Simulation summary

monoclinic Sc2Pd2Ge3 (space group P2_1/m), neutral Sc vacancy (12-fold site), 28 atoms per supercell, pure elements as reference
functional: PET-MAD-S 1.6 (machine-learned potential)
formation energy: 2.93 eV